Computed values

PBE predicts that half-Heusler YAuSn [F$\bar{4}$3m] (remark: doubtful: the gap is so narrow that the bands may be crossed or inverted) has a calculated band gap of 0.05 eV. PBEsol predicts that WC-type niobium nitride (under biaxial strain of -1.5% in the (0001) plane) has a strain along the (0001) plane normal of 0.582 %. PBE gives ScIn$_{2}$GaO$_{6}$ [R3] a direction-averaged hole mass m$_{h}$ (harmonic mean) of 2.014 m0. EAM (force field) predicts that Pt$_{5}$AgCu$_{3}$Al$_{3}$ [P2/m] (under biaxial strain of -1% in the (100) plane) (remark: doubtful: it relaxed to a cell whose proportions differ from the given one's by over 8%) has an energy difference ΔE with respect to the unstrained lattice of 2.027 meV/atom and a direction-averaged in-plane stress σ$_{ip}$ (positive for tension) of -2.301 GPa. PW91 predicts that alpha-CsPbI3 [Pm-3m] (at 2 GPa) has a calculated direct band gap of 1.091 eV. PBEsol gives Ga3PAs2 [Cc] (+0.75% biaxial strain in the (010) plane) an average electron effective mass of 0.05 m0. LDA gives In$_{2}$GaAlO$_{6}$ [P$\bar{6}$m2] (under biaxial strain of -2% in the (11$\bar{2}$0) plane) (remark: doubtful) a direction-averaged hole mass m$_{h}$ (harmonic mean) of 1.769 m0. PET-MAD-S 1.6 (machine-learned potential) gives Mo4Ag [Fmmm] a compression modulus of 174 GPa.